We ran DFT-PBEsol on the (11-20) surface of Si5CGe4 (R3m) (3.8 Å film) and found that its surface energy σ is 0.74 J m-2.
When cubic Au₃W (No. 225) is calculated with WC (remark: doubtful: it includes the strain energy of another functional's geometry), the mixing enthalpy (reference states: Au and W, both in space group Im-3m) is 483.7 meV per atom.
When the (110) surface plane of CsCl-type cesium iodide (No. 221) (9.6 Å film) is calculated with rSCAN (remark: doubtful: it includes the strain energy of another functional's geometry), the surface energy σ is 0.13 J m-2.
We ran PBE+D3(BJ) on a V_O× center in spinel cadmium indate (28-atom cell, from the pure elements) (remark: doubtful: it includes the strain energy of another functional's geometry) and found that its E_form is 3.67 eV.
We ran DFT (LDA) on Mg3PbO4 (I4mm) (remark: doubtful) and found that its directionally averaged hole effective mass (harmonic mean) is 0.903 m_e and its largest normal-mode wavenumber at the simulation cell's Brillouin-zone center is 612.3 cm^-1.
When the (100) surface plane of orthorhombic NiTiSi₂ (No. 31) (3.8 Å film) is calculated with vdW-DF-cx (remark: doubtful: it includes the strain energy of another functional's geometry), the surface energy σ is 1.90 J m-2.
When the (111) surface of cubic K2PtBr6 (Fm-3m) (17.3 Å film) is calculated with PW91, the ionisation energy is 6.23 eV.
When a Ge_Pb× center in rhombohedral PbGeO₃ (lead metagermanate) (No. 161) (30-atom cell) is calculated with DFT (LDA), the calculated electronic gap between occupied and empty levels is 0.000 eV.